Computed values

Compound & System & Method & Remark & Result \\
\hline
the aqueous cleavage of the Sc-O bond of ScCl2(H2O)-OSc(OH)2(H2O) (a cluster model of Sc2O3) by H2O2 (keeping its O-O bond) & 3 further explicit waters, etchant at 1 mol/L, a path on which the metal first binds the new group & PBE0-D3(BJ)/SMD//B3LYP-D4 & this method missed its lab check; the metal has fewer neighbors than in many solids, so may react far more easily than its film; the metal may hold too few waters; ωB97M-V's barriers on metals are below measured ones; forms with a further bridge, which can be much lower, were left out & ΔG‡(25 °C, largest rise from reactants or any earlier minimum) 48.8 kJ mol⁻¹; decadic logarithm of the Eyring–Polanyi rate per bond in s⁻¹ at 25 °C with etchant at 1 mol dm⁻³ 4.2 \\
the aqueous cleavage of the Zr-O bond of Zr(OH)3-OZr(OH)3 (a cluster model of ZrO2) by oxalic acid & 3 further explicit waters, etchant at 1 mol/L, an alternative to the lowest path found, a path on which the metal first binds the new group & ωB97M-V/SMD//B3LYP-D4 & this method missed its lab check; the vibrations don't confirm a saddle; the metal has fewer neighbors than in many solids, so may react far more easily than its film; the metal may hold too few waters; ωB97M-V's barriers on metals are below measured ones; forms with a further bridge, which can be much lower, were left out & ΔG‡(25 °C, largest rise from reactants or any earlier minimum) 54.0 kJ mol⁻¹ \\
the aqueous cleavage of the Si-N bond of Si(NH2)2(OH)-N(SiH3)2 (a cluster model of silicon nitride) by two HF & 3 further explicit waters, etchant at 1 mol/L, its parts already together, associative path & LC-ωPBE-D3(BJ)/SMD//B3LYP-D4 & this method missed its lab check; probably overstates the barrier, as another protonated group would leave first; ωB97M-V's Si-N barriers are far below those from measured etch rates & ΔG‡(25 °C, largest rise from reactants or any earlier minimum) 76.8 kJ mol⁻¹; log10 of the pseudo-first-order Eyring rate constant per bond in s⁻¹ at 25 °C and 1 mol/L preassociated etchant -0.7 \\
Si-Si bond oxidation of SiH$_3$-SiH$_3$ (silicon cluster model) by H$_2$O$_2$ in aqueous solution & 1 additional explicit water molecule(s), etchant 1 mol/L, single-step oxidation & r2SCAN-D4/SMD//B3LYP-D4 & this method missed its lab check & ΔG‡(25 °C, largest rise from reactants or any earlier minimum) 113.5 kJ mol⁻¹; decadic logarithm of the Eyring–Polanyi rate per bond in s⁻¹ at 25 °C with etchant at 1 mol dm⁻³ -7.1 \\